Computed values

HSE06-D3(BJ)//r²SCAN+rVV10 gives a neutral Se atom on Ge's site in Ge(110):Cl (1.36 nm² cell) (remark: r2SCAN+rVV10 missed its lab check; includes a rearrangement of the surface; includes the strain of a crowded layer) a segregation energy, 6th atomic layer → 3rd atomic layer (negative = favourable) of -0.28 eV.